Calculations on the neutral V_{Cr} defect in CrSeBr [P3m1, #156] (relative to the pure elements, supercell of 27 atoms) with HSE06 (remark: doubtful: it includes the strain energy of another functional's geometry) yield a formation energy E_f of 4.19 eV.
With HSEsol, we obtain for the (100) MgHg2Zn2Te5 surface [I-4m2, #119] (4.5 Å thick layer) a calculated smallest direct gap of 2.257 eV.